Calculated properties

MgCd₂Hg₂Te₅ (R3m), (11-20) face, t_film = 9.2 Å / DFT-r2SCAN / electron affinity (EA) 3.96 eV
MgCd₄S₃Te₂ (I-4m2), (100) face, t_film = 6.5 Å / r2SCAN+D3(BJ)-ATM / electron affinity (EA) 3.87 eV